Calculated properties

SCAN gives ordered Cd₀.₇₅Zn₀.₂₅Se (space group No. 160) a hole mass (harmonic mean over directions) of 0.230 m_e.
rev-vdW-DF2 gives ZnAs₂F₁₂ (space group No. 2) (external pressure of 3 GPa) (remark: doubtful) a hole mass (harmonic mean over directions) of 3.997 m_e.
r²SCAN+rVV10 predicts that C₆H₁₄N₈NiO₂ (space group No. 14) (external pressure of 8 GPa) (remark: doubtful) has a hole mass (harmonic mean over directions) of 3.607 m_e.
r²SCAN+D3(BJ) predicts that magnesium pyrovanadate (space group No. 2) ((001) in-plane biaxial strain of -1.5%) (remark: doubtful) has a hole mass (harmonic mean over directions) of 3.289 m_e.
rVV10 predicts that C2H6Hg (space group P21/c) (at 1.5 GPa) (remark: doubtful) has a hole mass (harmonic mean over directions) of 1.665 m_e.
DFT-PBEsol gives KMgBiI₆ (space group No. 149) (under biaxial strain of +1.5% in the (0001) plane, other dimensions fixed) (remark: doubtful) a hole mass (harmonic mean over directions) of 2.364 m_e.
rVV10 predicts that C₂₆H₈F₄N₄S₂ (space group No. 14) (remark: doubtful: the gap is so narrow that the bands may be inverted) has a hole mass (harmonic mean over directions) of 2.838 m_e.
vdW-DF3-opt2 gives Rb₂GeBr₂I₂ (space group No. 139) a hole mass (harmonic mean over directions) of 0.217 m_e.
DFT-PBEsol predicts that Cs4MgCdSn2 (space group C2/m) (remark: doubtful: the gap is so narrow that the bands may be inverted) has a hole mass (harmonic mean over directions) of 0.546 m_e.
DFT (LDA) predicts that ethanedinitrile (space group No. 61) (remark: doubtful: the cell may not be fully relaxed) has a hole mass (harmonic mean over directions) of 3.572 m_e.
DFT-PBEsol gives NaLiV2Se3S (space group C2/m) (+3% biaxial strain in the (001) plane, other dimensions held) (remark: doubtful: the gap is so narrow that the bands may be inverted) a hole mass (harmonic mean over directions) of 1.219 m_e.
r²SCAN+D3(BJ) gives Hf₄O₄TeS₃ (space group No. 25) a hole mass (harmonic mean over directions) of 0.513 m_e.
DFT (LDA) gives C₇H₈S (space group No. 4) ((010) in-plane biaxial strain of +3.6%) a hole mass (harmonic mean over directions) of 5.093 m_e.
DFT (LDA) gives CdMg3Te4 (space group Pmm2) a hole mass (harmonic mean over directions) of 0.337 m_e.
DFT-PBEsol gives Cd2LuSbO6 (space group C2/m) (on the lattice of Ca2LuSbO6) (remark: doubtful) a hole mass (harmonic mean over directions) of 2.055 m_e.
TASK predicts that Ba₂Al₂O₅ (space group No. 123) (remark: doubtful) has a hole mass (harmonic mean over directions) of 0.840 m_e.
EV93 predicts that Sc3Y2Ga2N7 (space group R3m) has a hole mass (harmonic mean over directions) of 0.576 m_e.
DFT-r2SCAN gives nickel monoxide (space group No. 166) (+0.75% strain applied along the [11̄00] axis) (remark: doubtful) a hole mass (harmonic mean over directions) of 1.100 m_e. When unstrained NiO (rocksalt, Fm-3m) is measured, the hole mass is 6 m_e.
rVV10 gives C5H10N10O2 (space group P-1) (at 0.5 GPa) (remark: doubtful: the cell isn't fully relaxed) a hole mass (harmonic mean over directions) of 4.693 m_e.
DFT-r2SCAN gives Ba2OsBiO6 (space group R-3) (remark: doubtful) a hole mass (harmonic mean over directions) of 2.140 m_e.
LAK gives In₂AlN₃ (space group No. 156) (under uniaxial strain of +1.5% in the [0001] direction, other dimensions fixed) a hole mass (harmonic mean over directions) of 0.395 m_e.
DFT (LDA) gives Sc₂Si₄O₁₁ (space group No. 2) (remark: doubtful) a hole mass (harmonic mean over directions) of 5.990 m_e.
PBEsol+D3(BJ) gives Ga₃Se₂S (space group No. 156) ((0001) in-plane biaxial strain of -0.75%) a hole mass (harmonic mean over directions) of 0.250 m_e, an energy relative to the unstrained cell of 1.147 meV/atom and a mean in-plane stress, positive in tension of -0.981 GPa.
DFT-PBEsol gives YAgTe₂ (space group No. 12) a hole mass (harmonic mean over directions) of 0.247 m_e, a shear modulus (Hill average) of 17.44 GPa, a Young's modulus (Hill average) of 45.45 GPa, a Poisson's ratio (Hill average) of 0.303 and a longitudinal speed of sound in a polycrystal of 3.094 km/s.